With harmonic transition-state theory on r2SCAN+rVV10//rev-vdW-DF2, we obtain for the CH2* + O* → CH* + OH* step on the (10-11) surface of Ru (remark: the same calculation in rev-vdW-DF2 missed its lab check on barriers) a base-10 logarithm of the per-site forward rate constant in s⁻¹ at 200 °C and unit coverages of 2.2, a base-10 logarithm of the per-site forward rate constant in s⁻¹ at 300 °C and unit coverages of 4.2, a base-10 logarithm of the per-site forward rate constant in s⁻¹ at 400 °C and unit coverages of 5.5 and a base-10 logarithm of the per-site reverse rate constant in s⁻¹ at 300 °C and unit coverages of 0.7.
With harmonic transition-state theory on optB88-vdW//rev-vdW-DF2, we obtain for the reaction CH3NC(CH2)NCH3* → CH3NCCH2* + CH3N* on Si-terminated IrSi(011) (axes b < a < c) (remark: the same calculation in rev-vdW-DF2 missed its lab check on barriers) a log10 of the rate constant of the forward reaction in s⁻¹ at 200 °C of 1.3, a log10 of the rate constant of the forward reaction in s⁻¹ at 300 °C of 3.4, a log10 of the rate constant of the forward reaction in s⁻¹ at 400 °C of 4.8 and a base-10 logarithm of the per-site reverse rate constant in s⁻¹ at 300 °C and unit coverages of 5.9.
With harmonic transition-state theory on rev-vdW-DF2, we obtain for SiClF3(a) → SiClF2(a) + F(a) on the Si-terminated (111) face of NiSi2 (remark: this method missed its lab check on barriers) a log10 of the rate constant of the forward reaction in s⁻¹ at 200 °C of 2.0, a log10 of the rate constant of the forward reaction in s⁻¹ at 300 °C of 3.7, a log10 of the rate constant of the forward reaction in s⁻¹ at 400 °C of 4.9, a base-10 logarithm of the per-site reverse rate constant in s⁻¹ at 300 °C and unit coverages of -1.6 and a log10 of the reactive uptake coefficient per gas-surface collision at T = 300 °C of -10.1.
With harmonic transition-state theory on RPBE//rev-vdW-DF2, we obtain for the H-transfer step from adsorbed CH3C(CH2)CH3 to the Mo(111) surface, CH3C(CH2)CH3* → CH3C(CH2)CH2* + H* a log10 of the rate constant of the forward reaction in s⁻¹ at 200 °C of 11.7, a log10 of the rate constant of the forward reaction in s⁻¹ at 300 °C of 11.9, a log10 of the rate constant of the forward reaction in s⁻¹ at 400 °C of 12.1, a base-10 logarithm of the per-site reverse rate constant in s⁻¹ at 300 °C and unit coverages of 7.2 and a log10 of the reactive uptake coefficient per gas-surface collision at T = 300 °C of -4.1.
Calculations on SiCl2CH3* ⟶ SiClCH3* + Cl* at the Si-terminated (011) facet of PtSi (lattice constants b < a < c) with harmonic transition-state theory on rev-vdW-DF2 (remark: this method missed its lab check on barriers) yield a log10 of the rate constant of the forward reaction in s⁻¹ at 200 °C of 8.5, a log10 of the rate constant of the forward reaction in s⁻¹ at 300 °C of 9.2, a log10 of the rate constant of the forward reaction in s⁻¹ at 400 °C of 9.7 and a base-10 logarithm of the per-site reverse rate constant in s⁻¹ at 300 °C and unit coverages of 7.1.
With harmonic transition-state theory on rev-vdW-DF2, we obtain for the reaction Rh(C2H4)2(Cp)* → Rh(cyclo[CCHCHCHCH])(C2H4)2* + H* on Rh(111) precovered with 5.1 O per nm² (surface cell area 1.57 nm²) (remark: this method missed its lab check on clean surfaces' barriers; may be too fast, as any rise to the separated fragments isn't counted) a log10 of the rate constant of the forward reaction in s⁻¹ at 200 °C of 9.3, a log10 of the rate constant of the forward reaction in s⁻¹ at 300 °C of 9.8 and a log10 of the rate constant of the forward reaction in s⁻¹ at 400 °C of 10.3.
Calculations on bond cleavage in adsorbed SiHN(C(CH3)(NCH(CH3)2))(CH(CH3)2) yielding the adsorbates SiN(C(CH3)(NCH(CH3)2))(CH(CH3)2) and H on CoSi2(110) with mixed Co/Si termination with harmonic transition-state theory on RPBE//rev-vdW-DF2 (remark: the saddle has no imaginary mode on a rigid slab; the surface itself rearranges) yield a log10 of the rate constant of the forward reaction in s⁻¹ at 200 °C of 12.9, a log10 of the rate constant of the forward reaction in s⁻¹ at 300 °C of 13.0, a log10 of the rate constant of the forward reaction in s⁻¹ at 400 °C of 13.1 and a base-10 logarithm of the per-site reverse rate constant in s⁻¹ at 300 °C and unit coverages of 3.6.
Calculations on AlHBr2(a) → AlBr2(a) + H(a) on the Al-terminated (110) face of Al3Ti with harmonic transition-state theory on RPBE//rev-vdW-DF2 yield a log10 of the rate constant of the forward reaction in s⁻¹ at 200 °C of 9.8, a log10 of the rate constant of the forward reaction in s⁻¹ at 300 °C of 10.4, a log10 of the rate constant of the forward reaction in s⁻¹ at 400 °C of 10.9, a base-10 logarithm of the per-site reverse rate constant in s⁻¹ at 300 °C and unit coverages of 10.7 and a log10 of the reactive uptake coefficient per gas-surface collision at T = 300 °C of 0.0.